double perovskite In₂MnNiO₆(010), 10.6 Å film; DFT-HSE06; CBM depth below vacuum 4.53 eV
Mg₃Pt₁₂Bi [P4/mmm], substitutional zinc on the platinum site (site 3 of 5), 1 in 24; r2SCAN+rVV10; near-Fermi-level density of states (DOS, window half-width ≈ 0.4 eV) 0.563 states/eV per atom
TiNiAl₂(112̄0) [P3m1], 8.4 Å film; DFT-HSE06 (remark: doubtful: it includes the strain energy of another functional's geometry); surface energy σ 1.54 J/m²
Nb₃Te₄ [P6₃/m], substitutional magnesium on the niobium site, 1 in 18; DFT-r2SCAN; near-Fermi-level density of states (DOS, window half-width ≈ 0.4 eV) 0.369 states/eV per atom